Formula	System	Method	Remark	Isotropic ¹⁷⁷Hf hyperfine coupling a [MHz]	Axial ¹⁷⁷Hf hyperfine coupling b (A∥ = a + 2b) [MHz]
monoclinic HfO$_2$	nearest-neighbor $\mathrm{V_{O}}$–$\mathrm{Mg_{Hf}}$ pair, charge -1, spin 1/2, on the O site with 3 Hf at a mean 2.08 Å, about C1 symmetry, nucleus: Hf with 6 O at 2.04 to 2.23 Å, 3.39 Å from the atom with the most spin	hybrid DFT (HSE06)	hardly checked against measurements for such a metal; the orbital term is left out, and may be large; the isotropic part lacks core polarization	123	10.7